DFT results

- P2O5 (space group C2/c): PBE0 net magnetic moment μ 0.00 μ_B/atom